Calculated properties

Compound & System & Functional & Remark & Result \\
\hline
reaction WSCl(g) + e⁻ → WS⁺(g) + Cl⁻(g) + e⁻ & - & r²SCAN-D4//ωB97X-D3(BJ) & not checked against measurements & thermochemical threshold energy at 0 K 8.75 eV \\
the gas-phase reaction HfBr(OMe)3 → Hf(OMe)3 + Br & - & a collision-limit estimate on CCSD(T)//PBE0-D3(BJ) & not checked against measurements & log10 of an upper bound on the high-pressure rate constant in s⁻¹ (200 °C) -31.4; log10 of an upper bound on the high-pressure rate constant in s⁻¹ (300 °C) -22.6; log10 of an upper bound on the high-pressure rate constant in s⁻¹ (400 °C) -16.5 \\
layer of atomic H on the Ru(0001) surface & 15.7 H atoms per nm² & RPBE on rescaled rev-vdW-DF2 geometries & the same calculation in rev-vdW-DF2 missed its lab check on pure metals & mean adsorption energy per H atom (H taken from gaseous ½ H2, negative if exothermic) -0.41 eV \\
extra hydrogen atom in an interstitial position near the Al$_2$O$_3$/SiC(0001) boundary (4H polytype) & 3.7 Å into the amorphous Al2O3 from interface 1, the Si face, (0001), of 4H-SiC against Al2O3, bonded to 1 O at charge +1, bonded to 2 Al at charge -1 & r2SCAN meta-GGA & one site in one model; one charge is only metastable; its depth differs with its charge; the same calculation in HSE06 missed its lab check & transition level above valence band of 4H-SiC (+1/0) 3.40 eV \\
freestanding (110)-oriented Hf$_{0.5}$Zr$_{0.5}$O$_2$ thin film 8 cation layers thick, cut from the ferroelectric orthorhombic Pca2_1 phase & 1 H$_2$O adsorbed for every 37 Å² of each face, alternately stacked Hf and Zr planes, polar direction parallel to c & LDA on r²SCAN+rVV10 geometries & the same calculation in r2SCAN+rVV10 missed its lab check & surface energy (mean of both faces, relative to the crystal and free H2O at 0 K) 0.80 J/m2; energy change from the bare film (per H2O taken up, negative if favorable) -2.270 eV \\
a-InGaZnO$_4$ at a low density of 4.75 g/cm³ & H atom (neighbours Ga at 1.61 Å (which has 3 O), Zn at 1.74 Å (3 O); nearest O at 2.71 and 2.78 Å) at an O vacancy holding one H (charge -1; as H on metal; the missing O was bonded to 2 Ga and 1 Zn; nearest metals Zn at 1.7 Å, Ga at 1.7 Å, Ga at 2.9 Å, Ga at 3.5 Å and In at 3.8 Å) & HSE06 on r²SCAN geometries & such values missed their lab check, which had only other elements; a learned potential made the glass; metals trap two of the electrons, and in HSE06 such forms are almost never as stable as charge +1 & quadrupole coupling C_Q of ²H 0.083 MHz; field-gradient asymmetry η 0.24 \\
In-Ga-Zn oxide (amorphous, 1:3:2 metal atomic ratio) & O atom (bonded to 2 Ga and 2 Zn; 3.20 Å from the defect) at an O vacancy (charge +2; the missing O was bonded to 1 In, 1 Ga and 1 Zn; nearest metals Zn at 2.4 Å, In at 2.5 Å, Ga at 2.8 Å, Zn at 3.1 Å and Zn at 3.3 Å) & r2SCAN meta-GGA & not checked against measurements; a learned potential made the glass; without the cell's charged background, about 0.2 eV higher per unit of positive charge; with the core hole its sign may differ & initial-state O 1s binding-energy shift (relative to its element's mean in the defect-free film) 0.34 eV; initial-state O 1s binding-energy shift (relative to the same atom without the defect) -0.26 eV \\
gas-phase dissociative ionization e⁻ + SiCl2(OiPr) → SiCl(OiPr) + Cl⁺ + 2 e⁻ & - & CCSD(T)//ωB97X-D3(BJ) & not checked against measurements & thermochemical threshold energy at 0 K 15.54 eV \\
aniline adsorbed on GaN(0001), with NH2 on three in four of the top Ga atoms and NH3 on the rest & intact molecule, surface coverage 0.95 nm^-2 & ωB97M-V//r²SCAN+rVV10 & not checked against measurements; the slab has an unscreened polarization field & adsorption energy (negative if bound) -0.71 eV \\
OSG (SiCOH) with two methyl groups per three Si atoms (modeled as Si$_{27}$C$_{18}$O$_{45}$H$_{54}$) & reaction Si-O + H2S → Si-SH + H-O of one molecule with one Si-O bond, representative scissile bond of 1.63 Å, attacked Si center bearing 3 O and 1 C, departing O 2-fold coordinated by Si with a bond angle of 148° & rev-vdW-DF2 on r²SCAN+rVV10 geometries & the same calculation in r2SCAN+rVV10 missed its lab check on reaction energies; the glass is a bond-switching model & reaction energy (from the free gas and the empty glass, negative if favourable) 0.76 eV \\
the reaction SiBr* + H* → HBr* + Si* on Si-terminated C49-TiSi2(021) (axes a < c < b) & - & RPBE//rev-vdW-DF2 & not checked against measurements & reaction energy (each species adsorbed separately) 1.43 eV \\
reaction Sc(Me-amd)* + H* → Sc* + HMe-amd* on Al/Sc-terminated Al3Sc(111) & HMe-amd: N,N'-dimethylacetamidine, Me-amd: N,N'-dimethylacetamidinate & RPBE//rev-vdW-DF2 & this method puts whole depositions too far uphill & reaction energy (each species adsorbed separately) 2.10 eV \\
bare TiN(100) surface & Mo(C6H6)2 adsorbed on a full inhibitor layer of butanethiol (bound by BuSH → C4H9S* + ½ H2; 5.6 per nm²), 1.78 nm² surface unit cell, gas-phase pressure of 10 Pa & transition-state theory on r²SCAN+rVV10 & not checked against measurements; a structure isn't fully relaxed; its electronic state is in doubt; the reference layer relaxed to a lower form; with estimated vibrations & log10 of the equilibrium fractional coverage by the intact molecule, ignoring reactions (250 °C) -10.0 \\
the reaction cyclo[C(CH2CH3)CH2CH2CH2CH2]* → cyclo[C(CH2CH3)CH2CH2CH2CH]* + H* on Si-terminated NiSi2(111) & - & harmonic transition-state theory on optB88-vdW//rev-vdW-DF2 & the same calculation in rev-vdW-DF2 missed its lab check on barriers & log10 of the forward rate constant in s⁻¹ (200 °C) -0.5; log10 of the forward rate constant in s⁻¹ (300 °C) 1.9; log10 of the forward rate constant in s⁻¹ (400 °C) 3.7; log10 of the backward rate constant in s⁻¹ (300 °C, per site at unit coverages) 4.1 \\
hfac* + NH$_3$* → Hhfac* + NH$_2$* on Ir(211) & Hhfac: hexafluoroacetylacetone (enol), hfac: hexafluoroacetylacetonate & harmonic transition-state theory on rev-vdW-DF2 & this method missed its lab check on barriers & log10 of the backward rate constant in s⁻¹ (300 °C, per site at unit coverages) 2.1 \\
amorphous oxide of In and Zn in the atomic ratio 1:1 & O atom (bonded to 1 In and 3 Zn at 1.93 to 2.18 Å) (the higher in coupling of 2 such), quenched, defect-free, sample ID 2 & HSE06 on r²SCAN geometries & such values missed their lab check; a learned potential made the glass; the sign means little, as η is near 1 & quadrupole coupling C_Q of ¹⁷O -2.07 MHz \\